Simulation summary

1. Ba₂OTe (P4/nmm): GAM formation enthalpy -1.90 eV atom⁻¹
2. TaNbFe₄Pt₂ (P4/mmm), (2+2) SL: DFT-PBEsol formation enthalpy -0.33 eV atom⁻¹
3. NbPtSi (Pnma): r2SCAN+rVV10+SOC formation enthalpy -0.86 eV atom⁻¹
4. OsRuAl₄ (Pmc2₁), (1+1) SL: PET-MAD-S 1.6 (machine-learned potential) formation enthalpy -0.63 eV atom⁻¹
5. La₂Y₂GePTe₂ (Cmm2), (2+2) SL: PET-MAD-S 1.6 (machine-learned potential) formation enthalpy -1.54 eV atom⁻¹
6. Fe3Pt4Ni (I4/mmm): DFT-r2SCAN formation enthalpy -0.32 eV atom⁻¹
7. AuSF (C2/m): HSE06+D3(BJ) formation enthalpy -0.30 eV atom⁻¹
8. ZrPdCuIn (P4₂/mmc): DFT-PBEsol formation enthalpy -0.50 eV atom⁻¹
9. FrCsPtH₂ (P4/nmm), (4+4) SL: vdW-DF2 formation enthalpy -0.43 eV atom⁻¹
10. MnFeB (P4/nbm), (2+2) SL: PET-OMat-S (machine-learned potential) formation enthalpy -0.35 eV atom⁻¹
11. MgSnN2 (Cm): WC (remark: doubtful: it includes the strain energy of another functional's geometry) formation enthalpy -0.50 eV atom⁻¹
12. Y₂TaNbO₈ (I4̄), (1+1) SL: SevenNet-0 (machine-learned potential) formation enthalpy -3.20 eV atom⁻¹
13. Y3Sc3Zn2N2 (R-3m), 1 + 1 superlattice: rSCAN (remark: doubtful: it includes the strain energy of another functional's geometry) formation enthalpy -1.01 eV atom⁻¹
14. Cs₂SnGeCl₂Br₄ (Cm), (2+2) SL: TM (remark: doubtful: it includes the strain energy of another functional's geometry) formation enthalpy -1.40 eV atom⁻¹
15. Mn2AlGa (P4/mmm): DFT-PBEsol formation enthalpy -0.21 eV atom⁻¹
16. CaPbP₂ (I4̄2d): DFT-HSE06 formation enthalpy -0.31 eV atom⁻¹